PBEsol run on zinc blende ZnSe (F-43m, No. 216), at 1 GPa finished: birefringence n∥ − n⊥ relative to the optic axis = 0.000
r²SCAN run on Ga2CdO4 (P-42m, No. 111) (remark: doubtful: two programs disagree under PBEsol) finished: birefringence n∥ − n⊥ relative to the optic axis = -0.006
AK13 run on Au3VTe4 (P-43m) finished: birefringence n∥ − n⊥ relative to the optic axis = 0.000
PBEsol run on cubic CaGeO3 perovskite finished: birefringence n∥ − n⊥ relative to the optic axis = 0.000
PBEsol run on Sn2HfO6 (P-31m, No. 162) (remark: doubtful: two programs disagree under PBEsol) finished: birefringence n∥ − n⊥ relative to the optic axis = -0.067
r²SCAN run on Na2Li2SeTe (P4mm, No. 99) (remark: doubtful: two programs disagree under PBEsol) finished: birefringence n∥ − n⊥ relative to the optic axis = -0.094
r²SCAN run on VGaO4 (I41/amd, No. 141), at 6 GPa (remark: doubtful: two programs disagree under PBEsol) finished: birefringence n∥ − n⊥ relative to the optic axis = 0.077
PBEsol run on NaIO3 (R3m, No. 160) (remark: doubtful: two programs disagree under PBEsol) finished: birefringence n∥ − n⊥ relative to the optic axis = -0.120